Calculated properties

r2SCAN+U shifted to the HSE06 gap predicts that VLaF6 (space group Fm-3m, cubic) has a direct-transition absorption onset at α = 10 × 10⁴ cm⁻¹ of 7.49 eV, an α_direct at λ = 589 nm of 0.00 per μm and a theoretical maximum power conversion efficiency of a 0.5 μm thick solar cell from direct absorption of 0.2 %.

r²SCAN gives Ga2La5Te (space group I4/mcm, tetragonal) a cell volume per atom of 31.1 A^3/atom.

r²SCAN gives Nb3InC (space group Cmcm) a ⟨V_Bader⟩(Nb) of 15.8 Å^3, a ⟨V_Bader⟩(In) of 22.9 Å^3 and a ⟨V_Bader⟩(C) of 11.4 Å^3.

r2SCAN+rVV10 predicts that C17H15BrO4 (space group P-1, triclinic) has a number of 2p electrons per carbon atom in filled states of 2.8, a mean energy of the filled carbon 2p states measured from the valence band edge of -4.49 eV, a number of 1s electrons per hydrogen atom in filled states of 0.7, a mean energy of the filled hydrogen 1s states measured from the valence band edge of -5.21 eV, a number of 2p electrons per oxygen atom in filled states of 4.5 and a mean energy of the filled oxygen 2p states measured from the valence band edge of -3.62 eV.

r²SCAN gives Y2Ir4Ge3Si (space group P-4m2) a real part of the dielectric function at 633 nm of -0.29 and an ε2 at 633 nm of 16.

HSE06 predicts that ZrMnCl6 (space group R-3, rhombohedral) has a largest absolute integrated magnetization in any Mn atomic sphere of 4.50 Bohr magnetons.

r²SCAN predicts that Co3Ni2Ir3 (space group C2/m) has a cell volume per atom of 12.3 A^3/atom.

r²SCAN gives SnTaSb (space group Fddd, orthorhombic) an average net Bader charge per Ta atom of 0.70 e, an average net Bader charge per Sn atom of -0.25 e and an average net Bader charge per Sb atom of -0.45 e.

r2SCAN + spin-orbit coupling gives AlInCu2Se4 (space group I-42m, tetragonal) a valence-band split-off energy of 0.10 eV, an energy separation of the spin-split valence bands of 0.00 meV, a VB spin-splitting coefficient α of 0.14 eV Å, an energy separation of the spin-split conduction bands of 0.00 meV and a CB spin-splitting coefficient α of 0.24 eV Å.

r²SCAN gives Ti2N (space group R-3m, rhombohedral) an elastic constant C11 of 372 GPa, an elastic constant C12 of 92.7 GPa, an elastic constant C13 of 90.6 GPa, an elastic constant C33 of 317 GPa, an elastic constant C44 of 38.8 GPa and an elastic constant C14 of -8.5 GPa.

r²SCAN predicts that IrCa2 (space group C2/m, monoclinic) has a number of 5d electrons per iridium atom in filled states of 8.7 and an EF-referenced center of mass of the occupied Ir 5d partial DOS of -1.95 eV.

r²SCAN predicts that MnTi2Si2 (space group Immm, orthorhombic) has a net magnetization of 0.00 μB/atom.

r²SCAN predicts that NbZr6Hf (space group Amm2, orthorhombic) has a bulk modulus K of 102 GPa.

r²SCAN gives Sc4InN3 (space group P63/mmc) an interband part of Im ε(ω) at a photon energy of 3 eV of 6.0 and an interband part of Im ε(ω) at a photon energy of 5 eV of 7.3.

r²SCAN predicts that Zr4C2BiSb (space group P-6m2, hexagonal) has a heat of formation of -0.83 eV per atom.

r2SCAN+U predicts that Fe5SnP6O24 (space group R3, rhombohedral) has an EFG Vzz (Sn) of 2.61 ×10²¹ V/m² and an EFG asymmetry parameter η at the Sn site of 0.18.